Computed values

compound; system; method; remark; result
hydroxylated (101) face of α-cristobalite (SiO2) bearing 4.9 Q³ silanols per nm²; etch step (*O)3SiCl + Cl2(g) → (*O)2SiCl2 + *OCl (Cl2 breaking the Si-O back bond), A_cell = 1.63 nm²; HSE06-D3(BJ)//r2SCAN+rVV10 with a ωB97M-V cluster correction; "r2SCAN+rVV10 missed its lab check on barriers; a lower path may exist"; "activation barrier (from the adsorbed state) 3.44 eV; transition-state energy (relative to the separated reactants) 3.09 eV; reverse barrier 0.97 eV; overall barrier (largest rise from any state to a later one) 3.44 eV"
clean Si(100)-p(2×2) with buckled dimers; reaction Si3H8 → SiH(SiH3)2* + H*, in-plane cell area 1.18 nm²; HSE06-D3(BJ)//r2SCAN+rVV10; "r2SCAN+rVV10 missed its lab check on barriers; a lower path may exist; an unconfirmed saddle; the saddle may be that of another motion"; "activation barrier (from the adsorbed state) 0.09 eV; transition-state energy (relative to the separated reactants) -0.96 eV"